Formula; Space group; System; Theory; Result
VCo intermetallic; Pm3̄m; -; HSE03; "DOS within ~0.2 eV of E_F 0.307 states/eV per atom; spin polarization near the Fermi level 57.12 %; highest spin magnetic moment among all atomic sites 1.793 Bohr magnetons"
Hf₃SiO; Cmcm; lattice parameters set to Ti₃SiO values; DFT-PBEsol; DOS within ~0.2 eV of E_F 0.256 states/eV per atom
InGeP; P3m1; -; r2SCAN+D3(BJ); "DOS within ~0.2 eV of E_F 0.290 states/eV per atom; average Fermi velocity 10.04 10⁵ m/s"
Sn₄HgSeTe₄; I4mm; -; r2SCAN+rVV10; DOS within ~0.2 eV of E_F 0.249 states/eV per atom
Ge₄Si₃C; R3m; -; LAK; DOS within ~0.2 eV of E_F 0.048 states/eV per atom
PdAuAg₂Sn₆ intermetallic; P2; uniaxial strain ε = -0.8% along [100]; DFT-PBEsol; "DOS within ~0.2 eV of E_F 0.407 states/eV per atom; E_strained − E_unstrained 0.175 meV/atom; applied uniaxial stress (σ > 0 for tension) -0.257 GPa"
PdCuAuIn intermetallic; Pmmm; -; SCAN+rVV10; "DOS within ~0.2 eV of E_F 0.369 states/eV per atom; average Fermi velocity 7.689 10⁵ m/s"
Ta₄Pd₃Au intermetallic; Pm; -; DFT-PBEsol; DOS within ~0.2 eV of E_F 0.706 states/eV per atom